Computed values

Crystal  Symmetry  Case  Theory  Remark  Result  experimental value
Ni6Si2B  P-62m, no. 189  at the r2SCAN equilibrium geometry  DFT-r2SCAN  -  ballistic-limit conductance per cross-sectional area, current crossing the (0001) plane 0.861 ×10¹⁵ S/m²; ballistic-limit conductance per cross-sectional area, current crossing the (10-10) plane 0.528 ×10¹⁵ S/m²; ballistic-limit conductance per cross-sectional area, current crossing the (11-20) plane 0.545 ×10¹⁵ S/m²; ballistic-limit conductance per cross-sectional area, current crossing the (10-11) plane 0.792 ×10¹⁵ S/m²  -
surface decomposition of CHOH* to COH* + H* on the Si termination of NiSi2(111)  -  -  optB88-vdW//rev-vdW-DF2  the same calculation in rev-vdW-DF2 missed its lab check  intrinsic activation energy of the surface step, from the adsorbed reactant 1.45 eV  -
Cu substituting for Mo at the (112)[1-10] symmetric tilt grain boundary in C11b MoSi2  -  substituting on the most compressed Mo site, one solute atom per 0.82 nm²  DFT-r2SCAN  not checked against measurements  solute segregation energy, referenced to a substitutional site in bulk MoSi2 (negative values favour segregation) -0.65 eV  -
amorphous In2O3  -  O atom (bonded to 3 In; 3.86 Å from the defect) at an O vacancy holding one H (charge -1; as H on metal; the missing O was bonded to 3 In; nearest metals In at 1.4 Å, In at 1.9 Å, In at 2.3 Å, In at 3.1 Å and In at 3.8 Å)  LAK on r2SCAN geometries  such values missed their lab check; a learned potential made the glass; metals trap two of the electrons, and in HSE06 such forms are almost never as stable as charge +1  ¹⁷O QCC (C_Q) 3.62 MHz  -
the reaction Ti(N(CH3)2)2NCl* → Ti(N(CH3)2)2Cl* + N* on N/Ti-terminated TiN(100)  -  -  r2SCAN+rVV10//rev-vdW-DF2  this method puts whole depositions too far uphill  reaction energy at infinite separation of the adsorbed species 3.07 eV  -
missing O atom with N added, near the boundary of amorphous Al2O3 on amorphous InGaZn4O7  -  1.9 Å deep in a-Al2O3, measured from interface 1  HISS  one site in one model; a metastable level in HSE06; the same calculation in HSE06 missed its lab check  trap energy ET − EV for the +1/0 transition, with respect to the a-InGaZn4O7 valence band 2.15 eV  -
VSi2 (20-21)  P6_222, no. 180  outer planes as cut: VSi2/VSi2/Si/VSi at depths of 0.0/0.6/1.2/1.3 Å  RPBE//rev-vdW-DF2  not checked against measurements  vacuum work function 4.20 eV  VSi2 (P6222): work function 3.2 eV (298 K)
Cu(111) (clean surface)  -  reaction SiH3(NiPr2) → C6H16NSi* + H* (by C-H scission; SiH3(NiPr2) = (diisopropylamino)silane) at a full inhibitor layer of aniline (bound by aniline → C6H6N* + ½ H2; 5.4 per nm²), 10 Pa gas pressure, 1.48 nm² cell  transition-state theory on optB88-vdW//r2SCAN+rVV10  not checked against measurements; a surface atom is drawn up, over an unknown barrier; from a constrained structure, not a true saddle; with estimated vibrations  Arrhenius parameter Ea for the rate constant from the adsorbed state at 250 °C 3.07 eV; log10 of the rate constant from the adsorbed state in s⁻¹ at 250 °C -17.2; log10 of the reactive uptake coefficient at 250 °C -30.3  -
gaseous SnH2(NCMe)⁺  -  doublet, cation of: (acetonitrile)dihydridotin  ωB97X-D3(BJ)  -  center-to-ligand Sn-H separation 1.701 Å; Sn–N distance 2.192 Å; θ(H–Sn–H) 119 °; angle subtended at Sn by H and N 97 °  -
α-quartz SiO2  -  Si-site As, spin magnetic moments of 0 and 1 μB in charge states +1 and 0, respectively  DD-r2SCAN  one charge is never the lowest (negative U)  offset ΔQ of the potential energy curve minima for charge states +1 and 0 5.40 amu^½ Å; largest shift in atomic position between the relaxed +1 and 0 charge states 0.57 Å  -
Pt(111) (clean surface)  -  dichlorobis(cyclopentadienyl)hafnium adsorbed, 1.07 nm² supercell  r2SCAN+rVV10  a lower, reacted state exists; its electronic state is in doubt  closest approach of the molecule's Hf to any surface Pt atom 2.83 Å; closest approach of the molecule's Cl to any surface Pt atom 2.36 Å; maximum Hf-Cl bond strain in the molecule on adsorption 12 %; sum of the Bader net atomic charges over the adsorbed molecule 0.27 e  -
H-passivated Si(001)-(2×1) with one P atom immediately below the reaction site  -  reaction PH3(g) + H* → PH2* + H2(g) (exchange with a surface group; the two bonds swap partners) at a surface Si atom, 2.36 nm² surface cell  r2SCAN+rVV10  not checked against measurements  activation barrier relative to the adsorbed state 1.97 eV; ETS − E(separated reactants) 1.75 eV; backward barrier from the adsorbed products 2.06 eV; energetic span δE, max(Ej − Ei) with state j after state i, desorption included 1.97 eV  -